Computed values

Crystal  Space group  System  Theory  Remark  Result
GaCrSnO6  #102  -  r2SCAN meta-GGA  -  Cr–O nearest-neighbor distance 1.85 angstrom; Ga–O nearest-neighbor distance 1.96 angstrom; Sn–O nearest-neighbor distance 2.03 angstrom
Ba2Si (dibarium silicide)  #62  (101) surface, Ba-terminated, with Si beneath  r2SCAN meta-GGA  -  work function φ 2.4 eV
HfSe3 (hafnium triselenide)  #11  H interstitial defect, in the growth regime where the defect forms most readily  r2SCAN+rVV10 with HSE06 band edges  -  formation energy at the VBM for charge state +1 1.23 eV; formation energy at the VBM for charge state 0 1.79 eV; formation energy at the VBM for charge state -1 2.94 eV
Ho2Zn(SO4)2(TeO3)2  P-1  (011) surface, ending in O over half a plane of S2O2, O, O and Ho  r2SCAN meta-GGA  -  surface energy σ 0.6 J m-2
m-hafnium oxide  -  F incorporated on the O sublattice complexed with S incorporated on the O sublattice  r2SCAN meta-GGA  F_O–S_O(+7) is lower with its parts further apart; F_O–S_O(+7) may not be converged; F_O–S_O(+5) may not be converged; a level of F_O–S_O may be missing  (5+/7+) transition level above the valence band 0.01 eV
C9H11Cd2NO13  #2  (001) surface, H-terminated, with 2 H (out of H2O), a half-occupied layer of H, O (out of H2O), O, HO and Cd beneath, from the bulk band edges  HSE06 hybrid DFT  -  EA 3.1 eV
MnAlSi  #107  (001) surface, Al-terminated, with Mn beneath and, on the other side, Si-terminated, with Mn beneath  r2SCAN meta-GGA  -  mean specific surface energy 2.21 J m-2; isotropic part of the mean tensile surface stress 2.8 N/m
HfZrO4  Cmmm  As on Zr's site  HSE06 hybrid DFT  -  (-/+) transition level above the valence band 2.70 eV; (-/+) transition level below the conduction band 2.61 eV
ordered Mg0.75Cd0.25Te  #215  (100) surface, terminated by Cd (out of MgCd), with 2 Te beneath, from the bulk band edges  HSE06 hybrid DFT  -  IP 6.0 eV
wurtzite-derived Mg2SbN3  Cmc21  Li on Mg's site, in equilibrium with the phases into which the crystal would decompose  r2SCAN with HSE06 band edges  further charges may be stable  formation energy at the VBM for charge state +1 1.55 eV; formation energy at the VBM for charge state 0 2.39 eV; formation energy at the VBM for charge state -1 3.41 eV
Ga2S3 (gallium(III) sulfide)  #166  (01-15) surface, S-terminated, with Ga2S beneath  r2SCAN+rVV10  -  outward shift δz of outer S atoms with respect to mid-slab 0.48 angstrom
Pr2(HPO3)3·H2O  #14  C incorporated on the O sublattice, 4e site (0.34, 0.12, 0.8), in equilibrium with the decomposition products of the host  r2SCAN with HSE06 band edges  -  defect formation enthalpy with the Fermi energy at midgap 4.19 eV
Mn5Si3-type Zr5Si3  P63/mcm  dilute Co solute  r2SCAN meta-GGA  it replaces Si  solution energy E_sol at solute saturation 1.13 eV; solute relaxation volume -0.9 Å³ per solute atom; magnetic moment of the solute atom 1.4 μ_B
Cu2MoO4  #70  Zn incorporated on the Cu sublattice  r2SCAN with HSE06 band edges  further charges may be stable  no-phonon line energy for hole trapping by the defect in charge state -1 1.52 eV; Franck-Condon shift dFC for capture of a hole by a center of charge -1 0.41 eV; average phonon energy ⟨ħω⟩ for hole trapping at a defect of charge -1 39 meV; classical barrier for nonradiative hole capture in charge state -1 0.75 eV; emission maximum assuming radiative hole capture by a center of charge -1 1.11 eV; emission bandwidth at 300 K for hole capture by a center of charge -1 0.37 eV
FeNi5  #65  (010) surface, terminated by 2 Ni, with FeNi beneath  r2SCAN meta-GGA  -  work function φ 4.7 eV
Sr3In2P4  #58  vanadium incorporated on the In sublattice  r2SCAN+rVV10 with HSE06 band edges  -  luminescence band width at 300 K for capture of an electron by the defect with charge +1 0.34 eV
tetragonal silver indium sulfide  -  N incorporated on the S sublattice, in the growth regime where the defect forms most readily  r2SCAN with HSE06 band edges  -  formation energy at the VBM for charge state +1 3.88 eV; formation energy at the VBM for charge state 0 3.52 eV; formation energy at the VBM for charge state -1 4.26 eV
ordered In0.875Al0.125P  #216  antisite P on the Al sublattice  HSE06 hybrid DFT  -  (+/2+) double donor level above the valence band 0.86 eV; (+/2+) double donor level below the conduction band 0.84 eV; (0/+) donor level above the valence band 1.04 eV; (0/+) donor level below the conduction band 0.66 eV
AgTaS3  #63  Ta vacancy  r2SCAN with HSE06 band edges  further charges may be stable  (-/+) transition level above the valence band 0.11 eV; (-/+) transition level below the conduction band 0.28 eV
SrZr(PO4)2  #2  N incorporated on the O sublattice, most favourable growth environment for this defect, position 2i, (x, y, z) = (0.19, 0.42, 0.97)  r2SCAN with HSE06 band edges  -  defect formation enthalpy with the Fermi energy at midgap 1.54 eV
Ba2InO3F  #129  Sn incorporated on the In sublattice  r2SCAN with HSE06 band edges  -  number of unpaired electrons (q = +1) 0.00; number of unpaired electrons (q = 0) 1; number of unpaired electrons (q = -1) 0.00
Ba2NiO4  I4/mmm  (110) surface, ending in half a plane of O over Ba2NiO2  r2SCAN meta-GGA  -  atom-projected moment m of the Ni atoms closest to the surface 0.83 μ_B
ordered Cd0.5Zn0.5SiAs2  #82  (001) surface, terminated by a half-occupied layer of As, with ZnSi beneath, from the bulk band edges  r2SCAN meta-GGA  -  IP 5.5 eV
CuMnO3F  #74  (011) surface, terminated by a half-occupied layer of F, with 2 O beneath and, on the other side, terminated by a half-occupied layer of F, with O beneath  r2SCAN meta-GGA  -  mean specific surface energy 1.28 J m-2; isotropic part of the mean tensile surface stress 1.1 N/m